Computed values

Compound  Symmetry  Case  Theory  Lowest optical phonon at the zone centre (negative if imaginary) [cm⁻¹]  Mean electronic relative permittivity  Long-wavelength refractive index (mean over directions)
BeZn4SeTe4  Imm2  -1.5% biaxial strain in the (001) plane  DFT-r2SCAN  45.89  7.444  2.728